Computed values

Crystal	Case	Theory	Remark	CN_eff (cation layer 1 from the higher-E_vac side)	CN_eff (cation layer 2 from the higher-E_vac side)	CN_eff (cation layer 3 from the higher-E_vac side)	CN_eff (cation layer 4 from the higher-E_vac side)	CN_eff (cation layer 5 from the higher-E_vac side)
free-standing (101) slab of monoclinic (P21/c) Hf0.5Zr0.5O2 with 5 cation layers	alternating Hf and Zr planes, bare surfaces	r²SCAN+rVV10	not checked against measurements	4.7	5.3	6.6	5.9	4.8